Computed values

r2SCAN gives the 13 O atoms (those within 4 Å of the defect) at an O vacancy (charge 0; the missing O was bonded to 1 In, 1 Ga and 2 Zn; nearest metals In at 1.5 Å, Ga at 1.8 Å, Zn at 2.2 Å, Zn at 2.7 Å and Ga at 3.5 Å) in a-InGaZnO4 (cooling rate 3 K/ps) (remark: not checked against measurements; a learned potential made the glass; includes a lasting rearrangement of the glass) an initial-state contribution to the mean oxygen 1s binding-energy shift from the same atoms in the absence of the defect of 0.12 eV. r2SCAN gives the 18 O atoms (those within 4 Å of the defect) at an O vacancy holding two H (charge 0; as two H on metals; the missing O was bonded to 2 In, 1 Ga and 1 Zn; nearest metals In at 2.1 Å, In at 2.1 Å, Ga at 2.3 Å, Zn at 2.8 Å and Ga at 3.3 Å) in amorphous In-Ga-Zn oxide (In:Ga:Zn = 3:1:2) (remark: not checked against measurements; a learned potential made the glass; includes a lasting rearrangement of the glass) an initial-state contribution to the mean oxygen 1s binding-energy shift from the same atoms in the absence of the defect of 0.02 eV. r2SCAN gives the 14 O atoms (those within 4 Å of the defect) at an O vacancy (charge +2; the missing O was bonded to 3 Ga; nearest metals Ga at 2.4 Å, Ga at 2.4 Å, Ga at 3.0 Å, Ga at 3.2 Å and Ga at 3.5 Å) in glassy Ga2O3 (remark: not checked against measurements; a learned potential made the glass; includes a lasting rearrangement of the glass; without the cell's charged background, about 0.2 eV higher per unit of positive charge) an initial-state contribution to the mean oxygen 1s binding-energy shift from the same atoms in the absence of the defect of 0.12 eV. r2SCAN gives the 9 O atoms (those within 4 Å of the defect) at an O vacancy (charge 0; the missing O was bonded to 1 In, 1 Ga and 1 Zn; nearest metals Zn at 1.5 Å, Ga at 1.7 Å, In at 2.7 Å, Zn at 3.2 Å and Zn at 3.4 Å) in amorphous 5:1:6 indium-gallium-zinc oxide (remark: not checked against measurements; a learned potential made the glass; it may ionize in a larger cell) an initial-state contribution to the mean oxygen 1s binding-energy shift from the same atoms in the absence of the defect of -0.18 eV. r2SCAN gives the 21 O atoms (those within 4 Å of the defect) at an O vacancy holding one H (charge -1; as H on metal; the missing O was bonded to 1 In and 2 Ga; nearest metals Zn at 1.7 Å, In at 1.8 Å, In at 2.3 Å, In at 2.4 Å and Ga at 3.5 Å) in amorphous 4:1:1 indium-gallium-zinc oxide (remark: not checked against measurements; a learned potential made the glass; metals trap two of the electrons, and in HSE06 such forms are almost never as stable as charge +1; without the cell's charged background, about 0.2 eV higher per unit of positive charge) an initial-state contribution to the mean oxygen 1s binding-energy shift from the same atoms in the absence of the defect of -0.05 eV. r2SCAN gives the 8 non-hydroxyl O atoms (those within 4 Å of the defect) at interstitial H (charge +1; as a hydroxyl; nearest metals In at 2.5 Å, In at 2.7 Å, In at 2.7 Å, In at 2.9 Å and In at 3.2 Å) in amorphous In-Ga oxide (In:Ga = 3:1) (remark: not checked against measurements; a learned potential made the glass; without the cell's charged background, about 0.2 eV higher per unit of positive charge) an initial-state contribution to the mean oxygen 1s binding-energy shift from the same atoms in the absence of the defect of 0.09 eV. r2SCAN gives the 12 O atoms (those within 4 Å of the defect) at an O vacancy (charge +2; the missing O was bonded to 3 In; nearest metals In at 2.2 Å, In at 2.4 Å, In at 2.6 Å, In at 3.2 Å and Zn at 3.3 Å) in amorphous indium-zinc oxide (2:1 In:Zn) (remark: not checked against measurements; a learned potential made the glass; without the cell's charged background, about 0.2 eV higher per unit of positive charge) an initial-state contribution to the mean oxygen 1s binding-energy shift from the same atoms in the absence of the defect of 0.19 eV. r2SCAN gives the 15 non-hydroxyl O atoms (those within 4 Å of the defect) at interstitial H (charge +1; as a hydroxyl; nearest metals Ga at 2.3 Å, Ga at 2.3 Å, Ga at 2.5 Å, Ga at 2.9 Å and In at 3.2 Å) in amorphous In-Ga oxide (In:Ga = 1:1) (remark: not checked against measurements; a learned potential made the glass; without the cell's charged background, about 0.2 eV higher per unit of positive charge) an initial-state contribution to the mean oxygen 1s binding-energy shift from the same atoms in the absence of the defect of 0.27 eV.